First-principles data

I2OSr2 (#72), -0.5% (100) biaxial strain
functional: MACE-MPA-0 (machine-learned potential)
E_strained − E_unstrained: 0.190 meV/atom
mean in-plane stress σ∥ (positive = tensile): -0.183 GPa

CuN2RbTa (#115)
functional: vdW-DF-cx
density of states within about 0.2 eV of the Fermi energy: 0.586 states/eV per atom

S3SeW2, isolated sheet
functional: HSE06@PBE
remark: doubtful
VBM depth below vacuum: 5.5 eV

tantalum disilicide (TaSi2) (#139)
functional: r²SCAN
calculated energy gap: 0.0 eV
expt.: TaSi2 (P6222): band gap 0 eV (a metal, no gap)

zinc germanium dinitride (ZnGeN2) (#166), (10-10) biaxial strain, ε∥ = +1.5%, ε⊥ = 0
functional: HSE06@PBE
calculated direct gap Eg,dir: 1.949 eV
expt.: ZnGeN2 (Pna21): band gap 3.4 eV (vapor-liquid-solid grown, photoluminescence)

Al3InO6 (#146), using the InGa3O6 cell parameters
functional: r²SCAN
calculated energy gap: 3.7 eV

CoNiF4 (P21/c), -2.25% uniaxial strain along [010]
functional: PBEsol
maximum distance from Ni to its first-shell neighbors: 1.999 Å
mean strain normal to the load axis: 0.919 %

Ge3SSeTe (#8), under uniaxial strain of +1.6% in the [001] direction
functional: LAK
calculated direct gap Eg,dir: 0.257 eV

AgCu3Pt (#160)
functional: PBE
density of states within about 0.2 eV of the Fermi energy: 0.334 states/eV per atom

AsIn6N3P2 (#156)
functional: r²SCAN
E_f: -0.1 eV/atom

h-boron nitride, under uniaxial strain of +1% in the [1-100] direction
functional: GFN1-xTB (tight binding)
E_strained − E_unstrained: 2.182 meV/atom
uniaxial normal stress (compression negative): 7.609 GPa

AlAs2BiIn2 (#156), under 3 GPa
functional: SCAN
density of states within about 0.2 eV of the Fermi energy: 0.089 states/eV per atom

Ga3V3N8 (P-6), -1% biaxial strain in the (0001) plane
functional: PBEsol
length of lattice vector a: 8.056 Å
lattice constant c: 3.158 Å
density ρ: 4.434 g/cm³
mean distance to the closest neighbouring atom: 1.784 Å
minimum first-shell distance around Ga: 1.826 Å
maximum distance from Ga to its first-shell neighbors: 1.975 Å

Cs2Tl2I3Cl3 (R3m), +1% biaxial strain in the (0001) plane
functional: PBEsol
directionally averaged hole effective mass (harmonic mean): 0.673 m_e
E_strained − E_unstrained: 0.425 meV/atom
mean in-plane stress σ∥ (positive = tensile): 0.213 GPa

antiperovskite InLa3N (#221), (001) biaxial strain, ε∥ = -3%, ε⊥ = 0
functional: PBEsol
remark: without LO-TO splitting
ω_max(Γ): 368 cm⁻¹

alpha-LiAlO2 (R-3m), +1.5% biaxial strain in the (0001) plane, other dimensions held
functional: r2SCAN+D3(BJ)
directionally averaged hole effective mass (harmonic mean): 1.764 m_e

TiTaS3Te (P3m1)
functional: r²SCAN
density of states within about 0.2 eV of the Fermi energy: 0.612 states/eV per atom

CdMgO3Zn (#44), under uniaxial strain of -1.5% in the [100] direction
functional: PBE0@PBE
calculated direct gap Eg,dir: 2.927 eV

C3HfNb4 (#194), +3% (0001) biaxial strain
functional: RPBE
density of states within about 0.4 eV of the Fermi energy: 0.619 states/eV per atom

Co7Fe9 (#221), under uniaxial strain of -1.6% in the [110] direction
functional: MACE-MPA-0 (machine-learned potential)
average volume per atom: 12 Å³ per atom

N8VW7 (#156)
functional: AM05
density of states within about 0.4 eV of the Fermi energy: 0.421 states/eV per atom

CoH3Sn (#63), under uniaxial strain of +3% in the [001] direction
functional: PBE
density of states within about 0.2 eV of the Fermi energy: 0.402 states/eV per atom

Au2BaMn (#123)
functional: SevenNet-0 (machine-learned potential)
remark: without LO-TO splitting
ω_max(Γ): 111 cm⁻¹

α-caustic soda (#63)
functional: HSE06
calculated direct gap Eg,dir: 4.522 eV